Calculated properties

NbMo3S6Se2 (Pm) / r2SCAN+D3(BJ) / formation energy from the elements: -1.02 eV atom⁻¹